Computed values

Task: estimate the AM05 result for a neutral palladium-on-platinum antisite in tetragonal PdPtSi (I-4m2) (24-atom host supercell).
Answer: density of states within about 0.4 eV of the Fermi level 0.424 states/eV per atom

Q: What does DFT (PBEsol) give for rhombohedral Zr<sub>3</sub>HfCN<sub>3</sub> (R3m)?
A: The density of states within about 0.4 eV of the Fermi level is 0.266 states/eV per atom.